Formula & Space group & Method & Hole effective mass (harmonic mean over directions) [m_0] \\
\hline
SnSi5C6 & P3m1 & r2SCAN & 0.603 \\